When the reaction H(g) → H(surface) on H adsorbed on clean GaAs(110), coverage 8.9 nm⁻² (surface unit cell of 1.35 nm²) is calculated with RPBE//r2SCAN+rVV10 (remark: r2SCAN+rVV10 missed its lab check on metals), the integral reaction energy at this coverage, averaged from zero coverage is -2.28 eV.
When a C atom (bonded to 3 H and C; one of 3 alike) of intact adsorbed tBuOH on hydroxylated m-HfO2(-111) with terminal and bridging OH coverages of 2.3 and 2.3 nm⁻² (at a coverage of 0.76/nm²) is calculated with HSE06 ΔSCF on r2SCAN+rVV10 geometries (remark: not checked against measurements), the core-level C 1s binding-energy shift (relative to C bonded to 3 H and C in gaseous tBuOH) is -0.49 eV.
We ran r²SCAN on Ru at the coincidence interface of Mo(110) with Ta-terminated WC-type TaN(0001) (substituting on the most compressed Mo site, one solute atom per 1.05 nm², matched at 15:14 surface cells, rotated by 0.4°, TaN strained by 1.4% and -0.7%) (remark: not checked against measurements; an idealized interface, with no sites tried inside the TaN) and found that its solute segregation energy, referenced to a substitutional site in bulk Mo (negative values favour segregation) is 0.00 eV.
When a Co-on-In substitution (CoIn) in ZnInGaO4 (IGZO) in R3m, #160 (ordered approximant, zero net defect charge) is calculated with r2SCAN + T-matrix (remark: not checked against measurements; the real, disordered material conducts heat much less well), the lowest phonon scattering resonance frequency (sharp or broad) from phase-shift analysis is 4.1 THz.
We ran ωB97M-V without VV10//ωB97X-D3(BJ) on gaseous RhCp(vtms) (name: (cyclopentadienyl)(vinyltrimethylsilane)rhodium) (remark: not checked against measurements) and found that its isotropic static electronic polarizability is 25.7 Å^3.
We ran PBE0-D3(BJ)//ωB97X-D3(BJ) on the gas-phase ligand exchange IrCl(CO)3 + SiH2Cl2 → IrH(CO)3 + SiHCl3 (remark: not checked against measurements) and found that its molar reaction enthalpy Δ_rH at T = 298 K is -26.9 kJ/mol.
We ran r2SCAN on PBEsol geometries on randomly distributed C interstitials in NiAl (nickel monoaluminide) in Pm-3m, #221 (11.8 per 100 host sites, initial site from a DFT search) (remark: the interstitials may not be on their most stable site; many interstitials left their starting site; many defects may have changed form on relaxing; a cell changed shape, which a film might not allow; not fully relaxed) and found that its ΔE per interstitial, started instead from the MLIP-selected site is 0.00 eV.
When Al on Si's site next to Si on N's site in β-Si3N4 in P63/m (charge +1, spin 1/2, on the N site with 3 Si at a mean 1.73 Å, about C1 symmetry, nucleus: Al with 3 N at 1.77 to 1.79 Å and 1 Si at 2.49 Å, part of the defect, 2.49 Å from the atom with the most spin) is calculated with DD-PBE0 on HSE06 geometries (remark: this charge is never the stable one; the isotropic part lacks core polarization), the ²⁷Al Fermi contact coupling A_iso is -7.52 MHz and the ²⁷Al dipolar hyperfine coupling b (A_∥ = a_iso + 2b) is 9.16 MHz.